compound  symmetry  functional  energy of mixing from Sb2SnSe5 and Sb2SnTe5 in the P1 structure [meV/atom]
Sb2SnTe3Se2  P1, #1  HSE06+D3  -6.736